First-principles data

LDA run on CN [Pnnm], at a pressure of 8 GPa (remark: doubtful: the k-points may have missed a band edge, or a crossing of bands) finished: average electron effective mass = 1.03 mₑ
r²SCAN run on Ga2Si2O7 [C2/m], -3.6% [001] uniaxial strain, lateral dimensions fixed finished: average electron effective mass = 0.41 mₑ
PBEsol run on SbNi2GaO6 [R3] (remark: doubtful: the gap is so narrow that the bands may be inverted) finished: average electron effective mass = 0.28 mₑ
LDA run on Pb2FeH6 [Fm-3m] finished: average electron effective mass = 0.43 mₑ
rev-vdW-DF2 run on elemental nitrogen (N) [Cmcm] finished: average electron effective mass = 1.99 mₑ
HSE06 run on Zn4O3S [I-42m], +0.8% uniaxial strain parallel to [110] finished: average electron effective mass = 0.21 mₑ
PBEsol run on Cs3Cu2Cl3IBr [I-4m2] finished: average electron effective mass = 0.44 mₑ
PBEsol run on Pb2SnTiO6 [Fm-3m] finished: average electron effective mass = 0.28 mₑ
r²SCAN run on ScAl4N5 [Immm], (001) biaxial strain, ε = -1.2% finished: average electron effective mass = 0.52 mₑ
rSCAN run on KAg2PSe4 [I222], cell parameters taken from KAu2PSe4 finished: average electron effective mass = 0.98 mₑ
r²SCAN run on Cs2PtI6 [Fm-3m], +1.5% biaxial strain in the (111) plane, other dimensions held finished: average electron effective mass = 0.44 mₑ
TASK run on C9H8BrNTe [P-1] finished: average electron effective mass = 1.84 mₑ